{"compound": "In2SnF4", "space_group": "No. 139", "method": "LDA", "B0 [GPa]": 41}
{"compound": "InAl2GaP2Sb2", "space_group": "No. 6", "method": "HSE06", "polycrystalline P-wave velocity [km/s]": 5.097, "polycrystalline transverse sound velocity [km/s]": 2.887, "elastic-constant Debye temperature TD [K]": 323.4}